Calculated properties

With r2SCAN, we obtain for a neutral O vacancy in Ga4TiO8 (C2/m) a ΔM_tot per vacancy of 0.00 Bohr magnetons. With r2SCAN, we obtain for Ca2NiOsO6 (P21/c) a formation energy of -2.1 eV per atom. Calculations on the ZnNi7P2(116) surface (I4/mmm) with RPBE yield an adsorption energy of intact N2 (RPBE) of -0.36 eV. Calculations on Ge2Te2Se (Cmc21) with r²SCAN+rVV10 yield a formation energy of -0.1 eV per atom. With r2SCAN, we obtain for Bi3Cu4InW8O32 (P-1) a shear modulus G of 46 GPa and a modulus of elasticity of 119 GPa. Calculations on the Mo7Nb3(010) surface (C2/m) with r²SCAN+rVV10 yield a workfunction of 4.6 eV. Calculations on Zr4C2O (C2/m) with r2SCAN yield a theoretical band gap of 0.0 eV. Calculations on BaSn3 (P63/mmc) with r2SCAN yield a net spin moment of 0.0 μB per atom.